First-principles data

At the r2SCAN meta-GGA level, Sm5YN4 (P2/c) shows a V/N of 20 Å³/atom.
According to HSE06+D3, (NF3)(CF4) (Cm) has a magnetization M of 0.0 μB per atom.
According to r2SCAN meta-GGA, YSF(11-22) (P-6m2) has a surface energy of 0.8 J m-2.
According to HSE06 hybrid DFT, Mg6ZrS8 (Cmmm) has a calculated electronic band gap of 2.9 eV.
At the r2SCAN meta-GGA level, Nb3P (I-4) shows a r2SCAN resistivity of a square wire of width 8 nm at room temperature, including any spin-orbit correction of 253.7 μΩ cm, a Drude relaxation time at room temperature (r2SCAN, with any spin-orbit correction) of 6.4 fs, a phonon-limited resistivity at 77 K from the Ziman formula (r2SCAN, including any spin-orbit correction) of 37.22 μΩ cm, an unscreened free-carrier plasma energy (r2SCAN meta-GGA, any SOC correction included) of 1.71 eV, a temperature coefficient of the phonon-limited resistivity at room temperature of 0.370 % per K and a ρ_max/ρ_min over directions (r2SCAN, SOC-corrected where applicable) of 1.20.
At the HSE06 hybrid DFT level, NaTaSe2 (P63/mmc) shows a calculated minimum direct band gap of 1.66 eV and a calculated E_g^SOC of 0.87 eV.
At the an optimally tuned hybrid (PBE-based, with a spin-orbit correction) level, YScH2O2 (I-42d) shows a calculated direct–fundamental bandgap difference (optimally tuned hybrid functional) of 0.33 eV.
At the r2SCAN meta-GGA level, ThSiH2 (P3m1) shows a modulus of rigidity of 45 GPa and a tensile modulus of 114 GPa.